InF3 + SiH2Cl2 → In(SiHCl2)F2 + HF (silylation, gas phase)
functional: transition-state theory with Eckart tunneling on PW6B95-D3(BJ)//ωB97X-D3(BJ)
remark: not checked against measurements
common logarithm of the high-pressure limiting rate coefficient in cm³ molecule⁻¹ s⁻¹ at 100 °C: -25.8
common logarithm of the high-pressure limiting rate coefficient in cm³ molecule⁻¹ s⁻¹ at 200 °C: -23.3
common logarithm of the high-pressure limiting rate coefficient in cm³ molecule⁻¹ s⁻¹ at 300 °C: -21.6
common logarithm of the high-pressure limiting rate coefficient in cm³ molecule⁻¹ s⁻¹ at 400 °C: -20.4